DFT results

Q: What does PET-MAD-S 1.6 (machine-learned potential) give for a P-on-Si substitution (next to 3 Ge and 1 Si) in monoclinic ordered Ge0.7Si0.3 (Cm, No. 8) (1 out of 9)?
A: The substitution energy is 0.34 eV.

Q: What does PET-OMat-S (machine-learned potential) give for V substituting for Ta in Ta (Im-3m) (1 in 32)?
A: The substitution energy is 0.20 eV.

Q: What does DFT-PBEsol give for B substituting for Si (site 1 of 4) in GeSi2N4 (Pm) (1 in 8)?
A: The substitution energy is 2.76 eV.

Q: What does SevenNet-l3i5 (machine-learned potential) give for a N-on-O substitution (site 1 of 2) in trigonal Mg2O4Si (P-3m1, No. 164) (1 out of 24)?
A: The substitution energy is 5.46 eV.